DFT results

| crystal | symmetry | functional | remark | magnetization M [μ_B/atom] |
|---|---|---|---|---|
| Mo2SiO5 | C2/m | r²SCAN | - | 0.0 |
| YSc5Fe10Be2 | Imm2, No. 44 | r²SCAN | the magnetic order is undecided | 0.9 |